Calculated properties

| crystal | space group | case | theory | remark | result |
|---|---|---|---|---|---|
| CaAg2 | Imma | - | PBEsol + Boltzmann transport | the same calculation in r2SCAN missed its lab check | electrical resistivity due to phonon scattering at 673 K, current along a 12.8 μΩ-cm; ρ$_b$(673 K), phonon-limited 23.5 μΩ-cm; electron-phonon resistivity at 673 K along [001] 18.7 μΩ-cm; orientationally averaged phonon-limited resistivity at 673 K 17.2 μΩ-cm |
| SiH$_2$(GeH$_3$)-GeH$_3$ + H$_2$O$_2$ reaction in water (Si–Ge bond oxidation, cluster model of SiGe) | - | 1 extra explicit H2O, 1 M etchant, one-step oxidation | ωB97M-V/C-PCM//B3LYP-D4 | this method missed its lab check | ΔG$_{RC}$ relative to isolated reactants (T = 25 °C) 39.6 kJ mol⁻¹; relative free energy of the TS (Si-Ge and O-O cleavage with Si-O and Ge-O formation, separated reactants = 0, 25 °C) 148.2 kJ mol⁻¹; ΔG$_{PC}$ relative to isolated reactants (T = 25 °C) -389.7 kJ mol⁻¹ |
| HfSiO4 | I41/amd | P on Si's site next to Y on Hf's site, charge -1, spin 1/2, about C1 symmetry, nucleus: Hf with 8 O at 2.08 to 2.28 Å, 3.45 Å from the atom with the most spin | r²SCAN on HSE06 geometries | this charge is never the stable one | ∫(ρ↑ − ρ↓) dV over the atom's Voronoi cell 0.007 electrons |
| zinc-blende gallium phosphide | - | H-Mg pair (H$_{\mathrm{i}}$–Mg$_{\mathrm{Ga}}$), charge 0, Cs symmetry, local vibrational mode: the 6th highest of 6, mostly of atoms other than the defect's H and Mg | r2SCAN meta-GGA | the cell may be too small; may lie within the host's longitudinal optical band | harmonic vibrational frequency 403 1/cm |
| 4H-silicon carbide | P6$_3$mc | F-C pair (FC–CSi), hexagonal (h) Si site and quasicubic (k) C site, spin moment 0 μB (q = +3) and 1 μB (q = +2), metastable at q = +3 | r²SCAN + one-dimensional multiphonon theory with HSE06 coupling | the repulsion is overstated; such values missed their lab check badly, and real capture can be far faster | direct non-radiative multiphonon capture cross-section for holes at 300 K, defect initially in charge state +2 4.8e-21 cm² |
| one Rh atom inserted into an a-C:H network containing 36% hydrogen | - | E$_F$ at midgap | PBEsol on r²SCAN geometries | not checked against measurements; the glass is a bond-switching model | most stable charge state 0.00 e |
| amorphous indium zinc oxide with an atomic In:Zn ratio of 2:1 | - | O atom (neighbours Zn at 1.99 Å (which has 4 O), In at 2.09 Å (4 O), In at 2.18 Å (5 O), In at 2.30 Å (5 O); 2.65 Å from the defect) at an O vacancy holding one H (charge +1; as H on metal; the missing O was bonded to 4 In; nearest metals In at 1.9 Å, In at 2.4 Å, In at 2.4 Å, In at 2.8 Å and Zn at 3.5 Å) | r2SCAN meta-GGA | not checked against measurements; a learned potential made the glass; without the cell's charged background, about 0.2 eV higher per unit of positive charge; with the core hole its sign may differ | O 1s BE shift (initial state only) vs. mean O BE of the defect-free film 0.20 eV; defect-induced initial-state shift in the O 1s binding energy of the same atom 0.45 eV |
| α-alumina | R$\bar{3}$c | O-Y pair (O$_{\mathrm{i}}$–Y$_{\mathrm{Al}}$), charge -1, spin 1/2, about C1 symmetry, nucleus: Al with 6 O at 1.84 to 2.02 Å, 1.84 Å from the atom with the most spin | HSE06 hybrid DFT | this charge is never the stable one; the isotropic part lacks core polarization | smallest-magnitude principal value of the ²⁷Al hyperfine tensor -15.5 MHz; intermediate-magnitude principal value of the ²⁷Al hyperfine tensor -18.5 MHz; principal ²⁷Al hyperfine coupling of largest magnitude -18.7 MHz |
| interstitial O near the interface of amorphous ZrO2 on amorphous Al2O3 | - | 1.2 Å into the amorphous Al2O3 from interface 2, bonded to 1 Al + 1 O + 1 Zr at charge 0, bonded to 2 Al + 1 Zr at charge -2 | r2SCAN meta-GGA | one site in one model; a metastable level in HSE06; the defect moves or rebonds away from this site; not converged with the cell's size; its depth differs with its charge; the same calculation in HSE06 missed its lab check | thermodynamic transition level ε(-1/-2) relative to the valence band maximum of amorphous ZrO$_2$ 1.09 eV |
| amorphous oxide with a metal composition of In:Ga:Zn = 1:1:4 | - | O atom (bonded to 1 In and 2 Zn; to 2 In and 2 Zn without the defect; 2.81 Å from the defect) at an O vacancy holding two H (charge +2; as one H on metal and a hydroxyl; the missing O was bonded to 2 In and 2 Zn; nearest metals In at 1.9 Å, Zn at 2.1 Å, Zn at 2.2 Å, Ga at 3.1 Å and In at 3.2 Å) | r2SCAN meta-GGA | not checked against measurements; a learned potential made the glass; without the cell's charged background, about 0.2 eV higher per unit of positive charge; with the core hole its sign may differ | O 1s BE shift (initial state only) vs. mean O BE of the defect-free film -0.01 eV; defect-induced initial-state shift in the O 1s binding energy of the same atom 0.17 eV |
| Rh$_2$Si | Pnma | Co$_2$Si prototype, b < a < c setting, pure shear stress on (010) along [100], other strains free to relax | DFT (PBEsol) | - | shear stress (true) at 1.4% applied shear strain 1.96 GPa; shear stress (true) at 3.5% applied shear strain 4.82 GPa; shear stress (true) at 7% applied shear strain 9.11 GPa; shear stress (true) at 10.5% applied shear strain 12.4 GPa; shear stress (true) at 12.2% applied shear strain 13.3 GPa; shear stress (true) at 13.4% applied shear strain 13.5 GPa |
| Ga3AlP4 | P-43m | S on P's site, an ordered alloy | DD-RSH-CAM + a hydrogenic model with r²SCAN's band mass | this method missed its lab check | (+1/0) level relative to the valence band maximum 2.33 eV; (+1/0) level's depth below the conduction band minimum 0.04 eV |